{"compound": "YScPt4In2", "space_group": "P-6m2, No. 187", "method": "r2SCAN", "400–700 nm absorption cross section per volume of a sphere in water in the small-particle limit [μm²/μm³]": 18, "700–1350 nm absorption cross section per volume of a sphere in water in the small-particle limit [μm²/μm³]": 6.8}
{"compound": "LaNi10Si2", "space_group": "Immm, No. 71", "method": "r2SCAN", "total magnetic moment per atom [Bohr magnetons per atom]": 0.11}
{"compound": "Ca4As2Te", "space_group": "Fd-3m, No. 227", "method": "HSE06", "theoretical E_gap [eV]": 2.08}
{"compound": "Sr5Ge7", "space_group": "P-62m, No. 189", "method": "r2SCAN", "E_form [eV/atom]": -0.60}
{"compound": "Li3Zn2", "space_group": "R-3m, No. 166", "method": "r2SCAN", "imaginary part of the interband dielectric function at 0.5 eV": 38, "imaginary part of the interband dielectric function at 0.75 eV": 44, "imaginary part of the interband dielectric function at 1 eV": 27, "imaginary part of the interband dielectric function at 1.25 eV": 14, "imaginary part of the interband dielectric function at 1.5 eV": 12, "imaginary part of the interband dielectric function at 2 eV": 6.1}
{"compound": "SrCa8Rh2", "space_group": "C2/m, No. 12", "method": "r2SCAN", "hyperbolic spectral bandwidth Δ(ħω) [eV]": 0.00, "interband ε2 averaged over 800–2500 nm": 30}
{"compound": "ZrPd4Pt3", "space_group": "Immm, No. 71", "method": "r2SCAN", "ωp [eV]": 3.94, "Fermi velocity vF (rms) [×10⁵ m/s]": 3.70, "resistivity–mean free path product (ρλ) [×10⁻¹⁶ Ω m²]": 13.8, "minimum unscreened plasma frequency [eV]": 3.26, "maximum Drude plasma frequency [eV]": 4.35, "ρλ along the most favorable axis [×10⁻¹⁶ Ω m²]": 10.8}
{"compound": "Co4Ni3", "space_group": "P63/m, No. 176", "method": "r2SCAN", "K0 [GPa]": 224}